With r2SCAN+rVV10, we obtain for layered hexagonal (held flat) AlN with C on 2.08% of the anion sites and O on 2.08% of the anion sites (σ = 0, Al48CN46O supercell) an effective CN of O of 4.3 and a d_mean(O), bond length of 1.990 angstrom.